{"formula": "perovskite cell of 8 SrTiO3 units with 4 of its strontium atoms replaced by calcium", "case": "single quasi-random structure, (111) layer under -2% equibiaxial strain, sp. gr. P1", "xc": "r2SCAN+rVV10", "remark": "not checked against measurements", "effective number of neighbours coordinating calcium": 8.2, "maximum Ca displacement from the ideal position [Å]": 0.13, "average length of the bonds to titanium [Å]": 1.939, "d_min of Ti bonds [Å]": 1.902, "effective number of neighbours coordinating titanium": 6, "maximum Ti displacement from the ideal position [Å]": 0.04}